First-principles data

Formula & Space group & Case & Theory & Remark & Result \\
\hline
NaRbK$_2$OI$_2$ & No. 107 & - & SevenNet-l3i5 (machine-learned potential) & without LO-TO splitting & highest zone-center phonon 310 cm-1 \\
Cr$_2$MoRh$_6$Pt$_3$ & No. 12 & - & SevenNet-0 (machine-learned potential) & - & shear modulus (Hill average) 64.53 GPa; Young's modulus (Hill average) 177.9 GPa; highest zone-centre vibration of the computed cell 210.2 cm⁻¹; Poisson's ratio (Hill average) 0.379; longitudinal speed of sound in a polycrystal 4.951 km/s; transverse speed of sound in a polycrystal 2.189 km/s \\
RbNaZn$_2$P$_2$ & No. 164 & - & GAM & - & hole mass (harmonic mean over directions) 0.231 m_e; shear modulus (Hill average) 22.47 GPa; Young's modulus (Hill average) 55.73 GPa; elastic constant C11 109.4 GPa; elastic constant C12 39.64 GPa \\
MgCd2ZnTe4 & Pmm2 & - & DFT-PBEsol & - & bulk modulus 42 GPa \\
Pb$_2$Si$_3$Ge$_5$ & No. 160 & - & PET-OMAD-S (machine-learned potential) & - & lowest optical phonon at the zone centre (negative if imaginary) 17.79 cm⁻¹ \\
Rb$_2$SnBrI$_3$ & No. 71 & lattice parameters set to Cs$_2$SnBrI$_3$ values & DFT-r2SCAN & doubtful & mean electronic relative permittivity 4.655; long-wavelength refractive index (mean over directions) 2.158 \\
Rb$_2$Ca$_2$SbBi & No. 99 & uniaxial [100] strain of -1.5% & DFT-PBEsol & - & lowest optical phonon at the zone centre (negative if imaginary) 45.17 cm⁻¹ \\
delafossite AgAlO$_2$ & No. 166 & - & SevenNet-l3i5+D3(BJ) (machine-learned potential) & - & formation energy -2.0 eV/atom \\
In$_2$Al$_2$AsSb$_3$ & No. 25 & - & DFT-r2SCAN & - & formation energy -0.3 eV/atom \\
CuIn2 & Fm-3m & - & DFT-r2SCAN & doubtful: differences from other cells or methods may come from unequal k-meshes, smearings or other settings & mean linear thermal expansion coefficient at 300 K 19.06 10⁻⁶/K; mean Grüneisen parameter at 300 K 2.041 \\
CaCu$_4$P$_2$ & No. 166 & - & r2SCAN+SOC & - & density of states within about 0.2 eV of the Fermi level 0.185 states/eV per atom \\
HfZr$_2$ & No. 187 & - & DFT-PBEsol & doubtful: two programs disagree under PBEsol & resistivity from phonons at 300 K (along c) 45.69 μΩ cm; electron-phonon coupling constant λ 0.654 \\
YScAl$_6$ & No. 187 & - & HISS+SOC & - & density of states within about 0.2 eV of the Fermi level 0.277 states/eV per atom \\
LaHfTaO$_6$ & No. 102 & - & r2SCAN+D3(BJ)-ATM & - & volume 14 Å³/atom \\
MgY$_3$O & No. 221 & - & TM & - & density of states within about 0.2 eV of the Fermi level 0.564 states/eV per atom \\
LiInS$_2$ & No. 156 & - & PET-OMat-S (machine-learned potential) & - & bulk modulus 46 GPa \\
Al$_5$P$_4$Sb & No. 82 & - & PET-MAD-S 1.6 (machine-learned potential) & - & volume 22 Å³/atom \\
MnRh$_2$Ga & No. 225 & - & LDA+SOC & - & density of states within about 0.2 eV of the Fermi level 0.616 states/eV per atom; largest spin moment on one atom 3.283 μB; largest orbital moment on one atom, in size 0.037 μB \\
Ba$_2$TiSnS$_6$ & No. 225 & - & DFT-HSE06 & - & formation energy -1.4 eV/atom \\
Ge$_3$Si$_{11}$ & No. 119 & - & PET-OMat-S (machine-learned potential) & without LO-TO splitting & highest zone-center phonon 495 cm-1 \\
SrGaSi & No. 109 & - & DFT-PBEsol & - & formation energy -0.5 eV/atom \\
BaCaAs$_2$ & No. 187 & - & OFR2 & - & volume 30 Å³/atom \\
CsHgBiBr$_3$Cl$_3$ & No. 1 & - & DFT-PBEsol & doubtful: it relaxed to a cell whose proportions differ from the given one's by over 8% & lowest optical phonon at the zone centre (negative if imaginary) 19.54 cm⁻¹; mean electronic relative permittivity 3.433; long-wavelength refractive index (mean over directions) 1.853 \\
Ta2WIr & Fm-3m & - & M06-SX & - & density of states within about 0.2 eV of the Fermi level 0.482 states/eV per atom; mean Fermi velocity 6.399 10⁵ m/s \\
Y$_2$PtPdP$_2$ & No. 187 & - & DFT-HSE06 & - & density of states within about 0.2 eV of the Fermi level 0.308 states/eV per atom \\
Bi$_3$SbS$_3$Te$_3$ & No. 6 & uniaxial [010] strain of -1.6% & r2SCAN+D3(BJ) & - & energy relative to the unstrained cell 1.704 meV/atom; uniaxial stress, positive in tension -1.134 GPa \\
PbZnSnS$_3$ & No. 156 & - & vdW-DF2 & doubtful: it relaxed to a cell whose proportions differ from the given one's by over 8% & formation energy -0.6 eV/atom \\
NaYIn$_2$Cl$_6$ & No. 146 & - & DFT-r2SCAN & - & formation energy -1.9 eV/atom \\
W$_5$TiN$_6$ & No. 156 & - & AM05 & - & volume 12 Å³/atom \\
AgTaPt2 & Pmm2 & - & DFT-PBEsol & - & volume 16 Å³/atom \\
TaNbWMo & I4/mmm & - & DFT-r2SCAN & - & calculated band gap 0.0 eV \\
Ge7Si3 & R3m & +1.6% biaxial strain in the (11-20) plane & Tersoff (force field) & - & lowest optical phonon at the zone centre (negative if imaginary) 65.43 cm⁻¹ \\